First-principles data

PBE predicts that orthorhombic Co2Pd (space group No. 71) ((001) biaxial strain, ε∥ = +3%, ε⊥ = 0) has a DOS near EF (about ±0.2 eV) of 1.217 states/eV per atom, a Fermi-surface average of vF of 2.751 10⁵ m/s, a near-EF spin polarization of -76.66 % and a maximum spin magnetic moment on a single atom of 1.822 μ_B.
LDA gives cubic Na2Zn3Te4 (space group No. 215) a ρ_calc of 4.936 g/cm3, an average distance from each atom to its closest neighbor of 2.723 Å, a lattice parameter a of 6.326 Å and an average nearest-neighbor distance at the 4-coordinate Zn site of 2.730 Å.